DFT results

With r2SCAN-L, we obtain for CuAu-ordered Ga0.5Al0.5N ([100]–[001] shear strain: +1.12%) an energy relative to the unstrained cell of 0.723 meV/atom and a shear stress of 1.899 GPa.